## Rb2CuAuCl6 (space group I4/mmm), (100) surface, 7.0 Å film
PET-OMat-S (machine-learned potential) results
surface energy per unit area: 0.09 J/m^2

## Rh7Al (space group Fm-3m)
HSE03 results
mean density of states in a window of roughly ±0.4 eV centred on E_F: 0.687 states/eV per atom

## orthorhombic TiBaO3 (space group C2221, #20), Rb substituting for Ba (RbBa) (site 2 of 2), 1 in 6
r²SCAN+D3(BJ)-ATM results
substitution energy: 4.86 eV

## orthorhombic MnInScSe3 (space group Cmcm, #63), Tl substituting for In (TlIn), 1 in 6
PBEsol+DMFT results
remark: not the ground state
maximum long-time d-shell magnetic moment in the paramagnetic phase: 4.145 μ_B
maximum instantaneous local moment of a d shell: 4.222 μ_B

## triclinic GaSH (space group P1, #1), P substituting for S (PS) (site 1 of 2), 1 in 8
rVV10 results
remark: doubtful: the cell isn't fully relaxed
theoretical largest energy gap near the Fermi level: 1.358 eV
theoretical occupied-unoccupied gap: 0.000 eV

## MnFeCo2 (space group I-4m2), neutral Fe-on-Mn antisite, 32-atom cell
DFT (PBEsol) results
remark: doubtful
avg. 1NN radial relaxation around the defect (+ outward, − inward): 0.001 Å
maximum host-atom displacement: 0.016 Å

## orthorhombic MnKO4 (001) (space group Pnma, #62), 11.1 Å film
HISS results
theoretical minimum direct energy gap: 3.949 eV

## trigonal FeMn (10-10) (space group P-3m1, #164), 8.5 Å film
DFT (PBEsol) results
remark: doubtful
mean density of states in a window of roughly ±0.2 eV centred on E_F: 1.317 states/eV per atom
spin polarisation near the Fermi level: 4.86 %
maximum atom-resolved spin moment: 1.954 μ_B

## monoclinic Sn2Au3Sb2 (space group C2/m, #12), Ag substituting for Au (AgAu) (7-fold site), 1 in 12
r²SCAN+SOC results
remark: doubtful: it includes the strain energy of another functional's geometry
substitution energy: 0.51 eV

## tetragonal GaZn2AgO4 (100) (space group I-42m, #121), 4.8 Å film
r2SCAN meta-GGA results
EA: 5.41 eV

## monoclinic TaZrHf2S8 (space group C2/m, #12), sheet, 1 layer
r²SCAN+D3(BJ) results
WF: 5.26 eV

## cubic Pt6Mg2B (space group Fm-3m, #225), Ag substituting for Mg (AgMg), 1 in 8
r²SCAN+SOC results
remark: doubtful: it includes the strain energy of another functional's geometry
substitution energy: 2.57 eV